{"formula": "Ta-doped Σ13 (31-40)[0001] symmetric tilt grain boundary in hcp Ru", "case": "most stable site, solute coverage of 1 atom per 0.83 nm²", "xc": "DFT (r2SCAN)", "nearest Ru neighbour distance from the Ta solute [Å]": 2.68, "q_Bader of the Ta solute [e]": 1.39, "Ta solute Voronoi volume [Å^3]": 16.3}